## oxygen vacancy in TiN(001)/amorphous HfO2/TiN(001) capacitor stack with 5.2 nm⁻² of additional oxygen, 9.7 Å from the electrode's outer plane at interface 1, in the amorphous HfO2, at a site bonded to 4 Hf, 8.6×10¹³ per cm²
r2SCAN results
remark: one site in one model; only metastable here; includes a wider rearrangement of the stack; a lone defect's would differ; not checked against measurements
formation energy at the electrode's Fermi level (against O2 molecules): 3.40 eV
scavenging energy to move this site's O into the electrode (negative if favourable) (on an inner site of the electrode's N, which is pushed towards the interface or into it): 3.89 eV
energy to move this site's O to the nearer interface (negative if favourable): 1.57 eV

## isolated H⁰–V⁰ atom pair, lowest electronic state found, relative to the separate atoms
scalar-relativistic MP2 results
remark: not checked against measurements
interaction energy (1.2 Å apart): -0.012 eV
interaction energy (1.3 Å apart): -0.972 eV

## am-Al2O3 with a surface OH concentration of 7.2 per nm², Br atom (bonded to Ti; one of 2 alike) of intact adsorbed TiBr4, coverage 0.90 per nm²
r2SCAN ΔSCF on r2SCAN+rVV10 geometries results
remark: its lab check passed, but had no case like this; one small patch, and a learned potential made the glass; the surface is metastable, as it has a lower form; partly dissociated, with a bond stretched by over 18%; a bond of the surface opens
core-level Br 3d5/2 binding energy (from the vacuum level of the adsorbate-free surface, calibrated to one measured line): 73.10 eV

## one hydrogen atom introduced into the amorphous Ta36Si14N50 structure, in one cell, at the most stable site, with nearby atoms Si 1.63, Ta 1.89, N 2.46 Å away
r2SCAN results
remark: a learned potential made the glass
Bader charge of H: -0.62 e
rough partial volume of H: 0.2 Å³
largest displacement of a host atom (one of N): 0.40 Å

## bare CoSi2(111), ending in a Si-Co-Si trilayer, C atom (bonded to H, 2 C and Co; one of 5 alike) of intact adsorbed CoCp(CO)2, coverage 0.91 per nm²
PBEsol ΔSCF on r2SCAN+rVV10 geometries results
remark: its lab check passed, but had no case like this; partly dissociated, with a bond stretched by over 18%
core-level C 1s binding energy (from the Fermi level, calibrated to one measured line): 284.71 eV

## dissociation of adsorbed CH3NC(CH3)NC into adsorbed CH2NC(CH3)NC and H on Rh(111)
harmonic transition-state theory on optB88-vdW//rev-vdW-DF2 results
remark: the same calculation in rev-vdW-DF2 missed its lab check on barriers
log10 of the forward rate constant in s⁻¹ (200 °C): 6.7
log10 of the forward rate constant in s⁻¹ (300 °C): 7.7
log10 of the forward rate constant in s⁻¹ (400 °C): 8.4
log10 of the backward rate constant in s⁻¹ (300 °C, per site at unit coverages): 6.5

## cation-codoped polar orthorhombic Hf0.5Zr0.5O2 containing Lu (12.5% of cation sites) and Ta (12.5% of cation sites), stress-free, one quasi-random Hf12Zr12Lu4Ta4O64 cell, single domain, axis 1 the long one and 3 along the polarization as counted from fluorite
r2SCAN+rVV10 results
clamped-ion piezoelectric constant e33: 0.64 C/m²
internal-strain part of the piezoelectric constant e33: -2.17 C/m²
clamped-ion elastic constant C33: 437 GPa

## interstitial H in a W(110)/m-HfO2(010)/W(110) stack, 2.0 Å from the electrode's outer plane at interface 1, 9.4×10¹³ per cm²
PBEsol results
remark: one site in one model
number of Bader electrons that the electrode gains from the defect: -0.37
Bader charge of the H atom: -0.57 e

## clean TiN(100) vs. amorphous Si3N4 (4.3 NH2/nm², 4.3 NH/nm²), initial uptake of bis(ethylcyclopentadienyl)ruthenium after the inhibitor butyltrihydroxysilane (100 Pa; a full layer wherever it stays), precursor at 10 Pa
transition-state theory on r2SCAN+rVV10 (no better than guessing on published processes) results
remark: this method missed its lab check on sticking probabilities; first steps on ideal surfaces, not a film's selectivity; one patch of a glass that a learned potential made; the slab has a lower form; this approach missed its lab check on selectivity; uptake on Si3N4 may be too high; uptake on TiN(100) may be too low
log10 of the uptake rate on TiN(100) over that on Si3N4 (150 °C): -72.0
log10 of the uptake rate on TiN(100) over that on Si3N4 (250 °C): -58.2
log10 of the uptake rate on TiN(100) over that on Si3N4 (350 °C): -48.7

## hydrolytic Si–N scission mediated by aqueous NH3 in a SiF3-NHSiH3 cluster representing silicon nitride, 3 further explicit waters, etchant at 1 mol/L, associative path
ωB97M-V/C-PCM//B3LYP-D4 results
remark: this method missed its lab check; the change with temperature is unreliable; ωB97M-V's Si-N barriers are far below those from measured etch rates
log10 of the Eyring rate per bond in s⁻¹ (80 °C, 1 mol/L of etchant): 6.5

## NH2/NH-terminated amorphous Si3N4 (4.3 NH2/nm², 4.3 NH/nm²), reaction N-H* + MoCl5 → N-MoCl4* + HCl at a full inhibitor layer of benzoic acid (bound by PhCOOH + NH2* → C7H5O2* + NH3; 4.3 per nm²), 1.16 nm² cell, gas at 10 Pa
transition-state theory on r2SCAN+rVV10 results
remark: not checked against measurements; a higher saddle may lie on the way; an unconfirmed saddle; its edge-sharing tetrahedra may be unusually reactive; one patch of a glass that a learned potential made; the by-product is still bonded; the slab has a lower form; with estimated vibrations
log10 of the net rate per site in s⁻¹, ignoring competing reactions (250 °C): -19.6
log10 of the net rate per site in s⁻¹, ignoring competing reactions (400 °C): -15.7
log10 of the net rate per site in s⁻¹, ignoring competing reactions (550 °C): -13.2

## intermediate in the aqueous oxidation of the Ge-Si bond of Ge(SiH3)(OH)2-SiH3 (a cluster model of SiGe) by ClO⁻, 3 further explicit waters, etchant at 1 mol/L, multistep oxidation; at this point: with the bond whole
B3LYP-D4/C-PCM results
Ge-Si distance (bond to the leaving group): 2.447 Å

## amorphous MoO3 with 4.1 OH per nm² (a model of molybdenum's native oxide) versus amorphous HfO2 with 6.7 OH per nm², initial uptake of MoO2Cl2 with no inhibitor, precursor at 10 Pa
transition-state theory on ωB97M-V//r2SCAN+rVV10 (no better than guessing on published processes) results
remark: r2SCAN+rVV10 missed its lab check on sticking probabilities; first steps on ideal surfaces, not a film's selectivity; one patch of a glass that a learned potential made; the limits are for a further step that takes 1 s or no time; this approach missed its lab check on selectivity; uptake on oxidised Mo is rough
lower limit of log10 of the uptake rate on oxidised Mo over that on HfO2 (250 °C): -8.6
lower limit of log10 of the uptake rate on oxidised Mo over that on HfO2 (400 °C): -7.6
lower limit of log10 of the uptake rate on oxidised Mo over that on HfO2 (550 °C): -6.9
upper limit of log10 of the uptake rate on oxidised Mo over that on HfO2 (250 °C): -2.7
upper limit of log10 of the uptake rate on oxidised Mo over that on HfO2 (400 °C): -3.1
upper limit of log10 of the uptake rate on oxidised Mo over that on HfO2 (550 °C): -3.2

## ZrC in Fm-3m, vacancy-mediated migration of Ru, on C's site, paired with a vacancy of C
PBEsol on r2SCAN geometries results
remark: the same calculation in r2SCAN missed its lab check
activation energy of diffusion at a fixed vacancy concentration: 1.61 eV

## elementary step SiH4(ads) + Cl(ads) → SiH3(ads) + HCl(ads) on the Si-terminated (10-12) surface of TaSi2
rev-vdW-DF2 results
remark: not checked against measurements
reaction energy (each species adsorbed separately): 1.03 eV

## alpha-quartz SiO2 in P3_221, P substitutional on Si (P_Si), net spin 0 μB at charge +1 and 1 μB at charge 0
HISS results
remark: one charge is never the lowest (negative U); the carrier changes its orbital on the way; from an extrapolated curve; such barriers missed their lab check, and real ones can be far lower
classical capture barrier from the configuration-coordinate curves (electron capture at charge +1): 0.50 eV
Marcus capture barrier (electron capture at charge +1): 0.41 eV
Marcus capture barrier (hole capture at charge 0): 0.50 eV